According to PBEsol ΔSCF on r2SCAN+rVV10 geometries, a surface Zr atom (bonded to 6 O, and to N of the adsorbate; 1.2 Å below the adsorbate-free surface's top heavy atom) beside the adsorbed product of the step O-Zr(NEtMe)3* + H2O → O-Zr(NEtMe)2(OH)* + HNEtMe (earlier: Zr(NEtMe)4 binds at O-H and loses NEtMe as HNEtMe) on hydroxylated monoclinic ZrO2(-111), with 4.5 bridging OH per nm² (coverage 0.75 per nm²) (remark: its lab check passed, but had no case like this; its calibration, in a metal, may not carry over; the product may have lower forms; less sure for a transition metal in a compound) has an E_B(Zr 3d5/2) (adsorbate-free surface E_vac = 0, calibrated to one experimental line) of 185.93 eV.